Simulation summary

Within r2SCAN, Au5Sn in C2/m (remark: without LO-TO splitting) is found to have a highest optical phonon frequency at Γ of 129 cm⁻¹.

MgCd2WO6 in R3 (using the MgZn2WO6 cell parameters) was studied in r2SCAN (remark: without LO-TO splitting), where its highest optical phonon frequency at Γ equals 896 cm⁻¹.

Within HSE06, BaZnO2 in P3121 (-3% [1-100] uniaxial strain) is found to have a computed energy gap of 3.93 eV.

Within HSE03, TiCrNiAl in F-43m is found to have a largest local magnetic moment (spin contribution) of 3.718 μ_B.

Within r2SCAN, Ag4CdN2 in R-3m is found to have a crystal density of 8.091 g/cm3, a mean nearest-neighbour distance of 2.277 Å, an a of 4.197 Å, a c-axis length of 23.08 Å and an Ag-site bond distance averaged over the first neighbor shell of 2.659 Å.

Within optB86b-vdW, HgGaAlS3Se in P1 is found to have a computed energy gap of 1.56 eV.

InGaAl2N4 in P-42m (under biaxial strain of +2.4% in the (110) plane) was studied in GLLB-SC, where its computed E_g^dir equals 2.811 eV.

Within MACE-MPA-0+D3(BJ) (machine-learned potential), Mg2BrI3 in Pm (+3% uniaxial strain along [010], other dimensions held) is found to have a lowest zone-center optical phonon frequency (negative if imaginary) of 59.88 cm⁻¹.

Within MACE-MPA-0 (machine-learned potential), Ba2TiTaO6 in P4/mmm is found to have a lowest zone-center optical phonon frequency (negative if imaginary) of -87.15 cm⁻¹.

Within PBEsol+DMFT, NiSiP in F-43m is found to have a highest long-lived on-site d-electron moment in the paramagnetic (PM) phase of 0.036 μ_B, a largest unscreened (instantaneous) d-shell local moment of 0.989 μ_B and a quasiparticle mass enhancement of 1.071.

Within r2SCAN, ordered Rb0.6Li0.4I in Immm is found to have a formation enthalpy of -1.69 eV per atom.

Within HSE06, NbCoGe in F-43m is found to have a computed energy gap of 1.65 eV.

Within PBEsol, HgInSbSe in R3m (on the lattice of HgInAsSe) is found to have a DOS near E_F (about ±0.2 eV) of 0.045 states/eV per atom.

In2GaP2As in I-4m2 (under biaxial strain of -1.5% in the (001) plane) was studied in HSE06, where its computed E_g^dir equals 1.270 eV.

YNiHgGe2 in I-4m2 was studied in r2SCAN-L, where its DOS near E_F (about ±0.2 eV) equals 0.268 states/eV per atom.

LiFe2Si in Fm-3m was studied in HISS, where its computed energy gap equals 0.00 eV.